Compound; Space group; Case; Theory; Largest eigenvalue of κ_lat (r2SCAN, phonon BTE, T = 300 K) [W/m·K]; Mean κ_lat at 300 K with no phonon–isotope scattering (r2SCAN phonon BTE) [W/m·K]; τ_4ph⁻¹/τ_tot⁻¹ for heat-carrying modes (r2SCAN-BTE, T = 300 K) [%]; Λ at κ_cum/κ_L = 0.5 (r2SCAN phonon BTE, 300 K) [nm]; κ_L along a at 300 K (BTE, r2SCAN) [W/m·K]; κ_L along b at 300 K (r2SCAN, phonon BTE) [W/m·K]
trigonal Be4GeTe5; P3m1; temperature: 300; r²SCAN+rVV10; 15.63; 13.41; 12.4; 47.6; 15.63; 15.63